Q: What does HSE06 on r2SCAN geometries give for F-43m GaSb with [Te_Sb] = 1.1×10²¹ cm⁻³ (6.25% of Sb sites) (periodic array of neutral dopants, at the undoped r2SCAN+rVV10 lattice, no spin-orbit coupling) (remark: this method missed its lab check)?
A: The calculated ΔEg on doping (host-like band edges) is -0.046 eV.

Task: estimate the r2SCAN + transition-state theory with a kT/h prefactor result for a threefold-coordinated Si with a dangling bond and three Si neighbours near the interface of SiO2 with Si0.75Ge0.25(001) pseudomorphically strained to Si (0.8 Å into the Si0.75Ge0.25 from interface 2, total charge 0, reaction: Si-F → bare Si + F in a nearby bond) (remark: one path at one site in one model; the bonds that change differ from those named; a lower spin state wasn't relaxed; not checked against measurements).
Answer: log10 k_fwd [s⁻¹] at 125 °C -18.3 and log10 k_fwd [s⁻¹] at 400 °C -5.3

Task: estimate the r²SCAN result for a Zn atom (bonded to 4 O; 2.73 Å from the defect) at an O vacancy holding two H (charge +2; as one H on metal and a hydroxyl; the missing O was bonded to 1 In and 3 Zn; nearest metals Zn at 1.7 Å, In at 1.9 Å, Zn at 2.2 Å, Zn at 2.7 Å and In at 3.3 Å) in amorphous oxide of In and Zn in the atomic ratio 1:2 (remark: such values missed their lab check; a learned potential made the glass; the sign means little, as η is near 1).
Answer: ⁶⁷Zn quadrupole coupling constant (C_Q) 11.3 MHz and ηQ 0.90

Task: estimate the r2SCAN+rVV10 result for the ligand transfer F* + AlCl(CH3)2 → Cl* + AlF(CH3)2, which hands Cl to a top Sc atom (originally bonded to 5 F; already with 1 Cl in place of as many F) on ScF3(100) at its fivefold site (1.62 nm² cell) (remark: not checked against measurements).
Answer: reactant adsorption energy before reaction (negative means binding) -2.24 eV

Task: estimate the PBEsol on HSE06 geometries result for Mn on Hf's site in HfSiO4 (space group I41/amd) (charge -2, spin 5/2, about D2d symmetry, nucleus: O with 1 Si at 1.60 Å, 1 Hf at 2.03 Å and 1 Mn at 2.42 Å, 2.42 Å from the atom with the most spin, mean of 4 alike).
Answer: a_iso(¹⁷O) -5.29 MHz, ¹⁷O dipolar hyperfine coupling T (A∥ = a_iso + 2T) -1.25 MHz, electric quadrupole interaction constant eQV_zz/h of O-17 -3.12 MHz and Voronoi spin population of the atom 0.036 electrons

Q: What does rev-vdW-DF2 give for an ordered monolayer of the amine C4H11N (R-NH2 → RNH2*, R = butyl) on bare AlN(10-10) (2.59 molecules per nm², 2 per cell) (remark: this kind of calculation missed its lab check; protons moved, so the layer isn't quite the equation's product)?
A: The monolayer thickness (top atom of the uncoated surface to top atom of the molecules, excluding H) is 3.3 Å.

Q: What does r2SCAN+rVV10 give for a top Al atom (originally bonded to 5 F) carrying 1 tfac (the surface has 1 F fewer; tfac = trifluoroacetylacetonate) on surface site with coordination number 5 on α-AlF3(01-12) (1.92 nm² cell)?
A: The net Bader charge on the Al atom is 2.66 e, the total Bader charge of the ligands is -0.83 e, the Δz(Al), outward positive is 0.18 Å, the shortest bond distance from the Al atom to the surface is 1.79 Å and the number of remaining Al–surface bonds is 5.

Q: What does r2SCAN+rVV10//rev-vdW-DF2 give for the reaction Cu(CF3C(O)CC(CF3)O)(hfac)* → Cu(hfac)* + CF3C(O)CC(CF3)O* on Al/Cu-terminated θ-CuAl2(101) (hfac: hexafluoroacetylacetonate) (remark: the same calculation in rev-vdW-DF2 missed its lab check; the surface itself rearranges)?
A: The ETS − EIS, with the adsorbed reactant as initial state is 0.32 eV.

Task: estimate the LDA + Kubo-Greenwood on PBEsol geometries result for Ru48Si12O40 with an amorphous structure (melt-quenched, atoms at rest) (remark: the same calculation in r2SCAN missed its lab check on glasses; the true value may be far higher, owing to localization; its elements have begun to separate, so it may depend on the cell's size; not fully relaxed; a learned potential made the glass).
Answer: residual resistivity ρ0 319 μΩ cm

Task: estimate the r2SCAN+rVV10 result for an α-In2Se3-type monolayer of Ga2S2Se (S-Ga-Se-Ga-S from the bottom) (uniform polarization reversal at fixed lattice) (remark: not checked against measurements).
Answer: ferroelectric switching energy barrier 70.39 meV per 5-atom cell

Q: What does r2SCAN with half a core hole give for an O atom (neighbours Ga at 1.90 Å (which has 5 O), In at 2.01 Å (4 O), In at 2.03 Å (5 O); 2.67 Å from the defect) at an O vacancy (charge 0; the missing O was bonded to 4 In; nearest metals In at 1.9 Å, In at 2.3 Å, In at 2.6 Å, In at 2.6 Å and In at 2.8 Å) in amorphous multicomponent oxide with In, Ga and Zn cations in a mole ratio of 3:1:1 (1 eV broadening, energy scale calibrated to ZnO's measured peak) (remark: not checked against measurements; a learned potential made the glass; it may ionize in a larger cell)?
A: The O K-edge XANES peak height (absolute cross section, peak 1 of 4) is 0.65 Mb, the O K-edge absorption cross section at the 2nd of 4 peaks is 0.75 Mb, the maximum cross-section of the 3rd of 4 peaks in the O K-edge absorption spectrum is 1.06 Mb and the oxygen K-edge X-ray absorption cross section at peak 4 of 4 is 0.45 Mb.

Q: What does HSE06 give for Y(Al)-C(Al) in α-Al2O3 (space group R-3c) (in its lowest form at each charge) (remark: not checked against measurements)?
A: The ΔEf (q = -1, EF = E_VBM) at a hydrostatic volume change ΔV/V0 = -1.5% is 368 meV, the ΔEf (q = -1, EF = E_VBM) at a hydrostatic volume change ΔV/V0 = +1.5% is -372 meV, the change in defect formation energy at -2% biaxial strain in the (001) plane for charge state -1, with the Fermi level at the VBM is 484 meV, the change in defect formation energy at +2% biaxial strain in the (001) plane for charge state -1, with the Fermi level at the VBM is -780 meV, the E_form(ε = -1%) − E_form(ε = 0), uniaxial σ ∥ [100], q = -1, EF = EV, lowest-energy orientation is 27 meV and the E_form(ε = +1%) − E_form(ε = 0), uniaxial σ ∥ [100], q = -1, EF = EV, lowest-energy orientation is -184 meV.

Q: What does DD-r2SCAN give for Ca on Ga's site next to Ti on Ga's site in beta-Ga2O3 (space group C2/m) (in its lowest form at each charge) (remark: the supercell may bias an open shell's anisotropy; not checked against measurements)?
A: The lowest diagonal component of the elastic dipole tensor in its principal axes, for charge state +1 and a Fermi level at the valence band edge (positive if it swells the crystal) is 14.4 eV, the intermediate principal component of the defect elastic dipole in charge state +1, Fermi energy at the valence-band maximum, positive for a defect that expands the host is 18.3 eV and the highest principal component of the elastic dipole tensor, P_max (charge state +1, Fermi level at the valence band maximum, positive for expansion of the host) is 20.8 eV.

Q: What does HSE06 (relaxed in HSE06) + transition-state theory with r2SCAN prefactors give for V_O in a-In-Ga-O (In:Ga = 2:1) (180-atom sample no. 4) (remark: a learned potential made the glass; not checked against measurements)?
A: The log10 of the diffusion prefactor in cm²/s (charge +2, 100 to 400 °C) is -1.1.

Q: What does HSE06 give for Mg(Zr)-Cl(O) in monoclinic ZrO2 (in its lowest form at each charge) (remark: not checked against measurements)?
A: The lowest diagonal component of the elastic dipole tensor in its principal axes, for charge state -1 and a Fermi level at the valence band edge (positive if it swells the crystal) is 0.4 eV, the intermediate principal component of the defect elastic dipole in charge state -1, Fermi energy at the valence-band maximum, positive for a defect that expands the host is 12.9 eV and the highest principal component of the elastic dipole tensor, P_max (charge state -1, Fermi level at the valence band maximum, positive for expansion of the host) is 16.7 eV.

Task: estimate the HSE06 result for an O vacancy with added S near the interface of orthorhombic Hf0.5Zr0.5O2(100) on amorphous SiO2 (0.3 Å into the orthorhombic Hf0.5Zr0.5O2 from interface 1) (remark: one site in one model; the passivant doesn't stay bonded at the defect; includes a wider rearrangement of the stack; its depth differs with its charge; this method missed its lab check).
Answer: position of the +6/+5 level above the valence-band top of orthorhombic Hf0.5Zr0.5O2 1.02 eV

Q: What does r2SCAN+rVV10 give for the etch step (*Si)3Si(OH) + H2O(g) → (*Si)2Si(OH)2 + *SiH (H2O breaking the Si-Si back bond) on OH-passivated Si(111) with one OH per outermost Si atom (1.15 nm² cell)?
A: The zero-point energy correction to the barrier relative to the adsorbed reactant is -0.15 eV, the ΔE_ZPE of the transition state vs. separated reactants is -0.01 eV, the ZPE(adsorbed reactant state) − ZPE(separated reactants) is 0.14 eV and the ΔE_ZPE for forming the product from the separated reactants is 0.04 eV.

Task: estimate the r2SCAN ΔSCF result for Zn on Ga's site next to a vacancy of As in CuAu-I ordered InGaAs2 (space group P-4m2) (In and Ga in alternate (001) planes (the real alloy is mostly random), charge +2, atom: Zn with 3 As at 2.39 to 2.40 Å, part of the defect) (remark: such values missed their lab check, which had only other elements; one k-point can split like atoms by about 0.3 eV).
Answer: Zn 2p XPS chemical shift vs. Zn on the Ga site (q = -1) 1.09 eV, Zn 2p BE shift due to initial-state effects, relative to the Zn-on-Ga defect at q = -1 1.00 eV and core-hole screening contribution to the Zn 2p binding-energy shift with respect to substitutional Zn_Ga with charge -1 0.09 eV

Q: What does r2SCAN on r2SCAN+rVV10 geometries give for the reaction Si-O + H2O → Si-OH + H-O of one molecule with one Si-O bond in amorphous TiSi2O6 network (at one 1.61 Å bond picked as typical, with the attacked Si bonded to 4 O, and the leaving O to 1 Si and 1 Ti at an angle of 139° to the bond) (remark: not checked against measurements; a learned potential made the glass; other bonds change too; the search is unsure in glasses with a metal; counted from a lower form of the glass)?
A: The energy of the pre-reaction complex relative to the gas-phase molecule and the bare glass is -0.36 eV.

Q: What does PBEsol give for Sn occupying Au lattice sites at the Σ7 (321)[-111] symmetric tilt grain boundary in fcc Au (one Sn atom per 0.32 nm² of boundary, pulled along its normal at 0 K with the lateral lattice held, 44-site bicrystal 5.1 Å across at its narrowest with boundaries 12 Å apart) (remark: not checked against measurements; usually a few % past an instability)?
A: The theoretical tensile strength from the maximum of the normal stress–strain curve is 9.8 GPa.

Task: estimate the harmonic transition-state theory on optB88-vdW//rev-vdW-DF2 result for the reaction Ru(PhEt)(chd)* → Ru(cyclo[CH2CHCHCHCHCH])(PhEt)* + H* on Ru(10-15) precovered with 5.9 CO per nm² (1.69 nm² cell, PhEt: ethylbenzene, chd: 1,3-cyclohexadiene) (remark: the same calculation in rev-vdW-DF2 missed its lab check on clean surfaces' barriers; a bond is so stretched that an adsorbate may be little more than its pieces; an adsorbate's ring lies on the surface, and has nearly left its metal; may be too fast, as any rise to the separated fragments isn't counted).
Answer: log10 of the forward rate constant in s⁻¹ at 200 °C 7.9, log10 of the forward rate constant in s⁻¹ at 300 °C 8.7 and log10 of the forward rate constant in s⁻¹ at 400 °C 9.3

Q: What does r²SCAN give for N(C)-C(Si) in 4H-SiC (4H polytype, charge 0, Cs symmetry, atom: the defect's N, with 3 Si as neighbours)?
A: The highest single-atom vibrational wavenumber with all other atoms frozen is 767 1/cm, the middle principal Einstein frequency of the atom with the rest of the lattice held fixed is 756 1/cm and the Einstein-oscillator wavenumber ν̃_E for one atom vibrating along its axis of smallest force constant in an otherwise rigid lattice is 457 1/cm.

Q: What does r²SCAN give for Ta on the Co site at the CSL interface between Si-terminated CoSi2(111) and β-Si3N4(0001) (substituting on the most open Co site, one solute atom per 0.49 nm², matched at 4:1 surface cells, rotated by 0°, Si3N4 strained by -1.2% and -1.2%) (remark: not checked against measurements; an idealized interface, with no sites tried inside the Si3N4; depends on the coverage, as the cell is narrow)?
A: The segregation energy from its most stable form, off the lattice sites beside an empty Co site, in bulk CoSi2 (negative if bound) is -1.07 eV.

Q: What does B3LYP-D4/C-PCM give for TS3 (aqueous Ge–Si cleavage by OH⁻, Ge(SiH3)(OH)2-SiH3 cluster model of SiGe) (2 further explicit waters, etchant at 1 mol/L, associative path; at this point: H transfer)?
A: The Ge–Si distance to the leaving group is 4.105 Å and the modulus of the imaginary frequency ωi is 1183 1/cm.

Task: estimate the HSE06 on r2SCAN+rVV10 geometries result for perovskite BaZrO3 with 1 N_O and 1 F_O substitutions in 8 formula units (lowest arrangement found, stress-free, space group Pmm2) (remark: not checked against measurements; its symmetry isn't settled).
Answer: calculated band-gap energy 4.18 eV

Task: estimate the PBEsol result for the band of the bend of OH bonded to two La (the highest in wavenumber of 3 such; one mode per cell) at the reacting site before the step O-H* + HfCl4 → O-HfCl3* + HCl on hexagonal La2O3(0001) hydroxylated to 10.0 OH groups per nm² (1.2 nm² cell) (remark: such values missed their lab check in r2SCAN+rVV10; one of several forms of this termination).
Answer: harmonic frequency ω 800 1/cm

Task: estimate the r2SCAN ΔSCF on HSE06 geometries result for a Ge atom (bonded to 1 Si at 2.40 Å and 2 Ge at 2.44 to 2.58 Å; 2.1 Å from the defect's centre; 6.3 Å into the Si0.5Ge0.5 from the interface) at a Si vacancy (charge 0; 4.9 Å into the Si0.5Ge0.5 from the interface) in a stack of Si0.5Ge0.5 biaxially strained to match the underlying Si(001) substrate (remark: atoms' shifts narrowly missed their lab check; one small model of the interface).
Answer: Ge 2p binding energy shift with respect to the same atom without the defect -0.17 eV

Task: estimate the r2SCAN+rVV10 result for one He atom in amorphous Ta3N5 network (at one cell's bottleneck, in a ring of 4 Ta and 4 N atoms, centred 1.82 Å from the nearest atom of the undisturbed glass, closest contact He to N 2.04 Å, at the transition state) (remark: a learned potential made the glass).
Answer: highest harmonic frequency of the guest (host atoms fixed) 890 1/cm and harmonic vibrational frequency of the guest's 2nd highest mode with the glass atoms frozen 380 1/cm

Q: What does PBEsol on r2SCAN geometries give for dissolved Mn in MoC (space group P-6m2) (rich limits set by the pure elements or spontaneous vacancies, ignoring other compounds) (remark: not checked against measurements)?
A: The Q_int (equilibrium, Mo-rich, from the most stable site) is 6.21 eV and the Q_int (equilibrium, C-rich, from the most stable site) is 6.66 eV.

Task: estimate the rev-vdW-DF2 result for the reaction CN* → C* + N* on Al-terminated Ni2Al3(10-11) (remark: this method missed its lab check).
Answer: ETS − EIS, with the adsorbed reactant as initial state 1.72 eV

Task: estimate the r²SCAN result for V(Ga)-Ge(Ga) in wurtzite GaN (space group P63mc) (net spin 1 μB at charge -1 and 0 μB at charge -2) (remark: such values missed their lab check).
Answer: PL FWHM (0 K, hole capture, initial charge -2) 0.30 eV

Task: estimate the RPBE + transition-state theory with a kT/h prefactor result for a Si dangling bond (three O back bonds) near the SiO2/Si(111) interface (model 2) (1.2 Å into the amorphous SiO2 from interface 1, total charge 0, reaction: Si• + H2 → Si-H + H) (remark: one path at one site in one model; the same calculation in HSE06 missed its lab check).
Answer: log10 kf (kf in s⁻¹, ZPE-corrected) at 125 °C 7.7 and log10 kf (kf in s⁻¹, ZPE-corrected) at 400 °C 10.0